First-principles data

crystal & symmetry & case & theory & calculated bandgap [eV] \\
\hline
GeBr4 & C2/c & at p = 8 GPa & HSE06+D3 & 3.66 \\